Formula, Space group, Case, Theory, Result, measured
Ga3PAs2, P3m1, on the lattice of In3PAs2, GFN1-xTB (tight binding), bulk elastic modulus 27 GPa, -
InAlN2, "Cm, no. 8", -, HSE06@PBE, calculated minimum direct band gap 2.296 eV, "Al0.5In0.5N (alloy, wurtzite, P63mc): optical gap = 2.56 eV (film, sputtered on sapphire, degenerate n-type 10^20-10^21 cm-3, Burstein-Moss shifted)"